Simulation summary

1. FeI2Br in Imm2: r2SCAN+U+rVV10 mh* (∥ a) 0.26 m_e, hole effective mass along the b axis 20 m_e